{"compound": "BeHg3Te4", "space_group": "P-43m, #215", "method": "r²SCAN", "ε_∞ (r2SCAN)": 11.56}
{"compound": "CaNb2Se4", "space_group": "Pbcm, #57", "method": "r2SCAN+rVV10", "modulus of elasticity in shear [GPa]": 39, "Young's modulus E [GPa]": 100}
{"compound": "NiRb2Te2(211)", "space_group": "C2/m, #12", "system": "no spin", "method": "r2SCAN+rVV10", "surface energy σ [J m-2]": 0.41}
{"compound": "Al5Ga2IrO12", "space_group": "P-1, #2", "method": "HSE06", "HSE06 Fermi surface complexity factor for electrons": 1, "minimum eigenvalue of the electron effective mass tensor at the HSE06 level [m0]": 0.37, "HSE06 electron effective mass along the heaviest direction [m0]": 0.41, "min[E_CB2(k) − E_CB1(k)] for k near the CBM (HSE06) [eV]": 0.49, "assured HSE06 conduction-band complexity factor": 1, "assured m*_DOS,e (HSE06) [m0]": 0.38}